Computed values

- Ag₅Pt in No. 189: GGA-PBEsol bulk modulus 139 GPa
- (101̄0) Al₃PAs₂ surface in No. 186, 3.4 Å film: r²SCAN+D3(BJ) ionization potential 5.87 eV